{"formula": "Pt3TeO6", "sg": "#146", "xc": "DFT (PBE)", "remark": "doubtful: it includes the strain energy of another functional's geometry", "E_form [eV/atom]": -0.16}
{"formula": "VMn2Si12", "sg": "C2/c", "xc": "DFT (PBE)", "E_form [eV/atom]": -0.02}
{"formula": "Zn5S3Se2", "sg": "R3m", "xc": "DFT-LDA", "E_form [eV/atom]": -0.83}
{"formula": "InVC2", "sg": "#160", "xc": "PET-OMat-S (machine-learned potential)", "E_form [eV/atom]": 0.65}
{"formula": "2H-tungsten disulfide", "xc": "DFT (r2SCAN)", "remark": "doubtful: it includes the strain energy of another functional's geometry", "E_form [eV/atom]": -0.94, "experimental value": "formation enthalpy = -62 kcal/mol (298 K)"}
{"formula": "Ag2MnSiO4", "sg": "#31", "xc": "PBE+U", "E_form [eV/atom]": -1.82}
{"formula": "Na5LiS6", "sg": "#38", "xc": "DFT (r2SCAN)", "remark": "doubtful: it includes the strain energy of another functional's geometry", "E_form [eV/atom]": -1.01}
{"formula": "ordered Sn0.25Ge0.75", "sg": "#187", "xc": "DFT-LDA", "remark": "doubtful: it includes the strain energy of another functional's geometry", "E_form [eV/atom]": 0.07}
{"formula": "LaYTa2O8", "sg": "#3", "xc": "DFT (r2SCAN)", "remark": "doubtful: it includes the strain energy of another functional's geometry", "E_form [eV/atom]": -3.57}
{"formula": "TiPtS4", "sg": "#10", "xc": "DFT-LDA", "remark": "doubtful: it includes the strain energy of another functional's geometry", "E_form [eV/atom]": -0.91}
{"formula": "NaVS2", "sg": "#164", "xc": "DFT (r2SCAN)", "E_form [eV/atom]": -1.33}
{"formula": "TaSi2CGe2", "sg": "#156", "xc": "DFT (r2SCAN)", "E_form [eV/atom]": 0.28}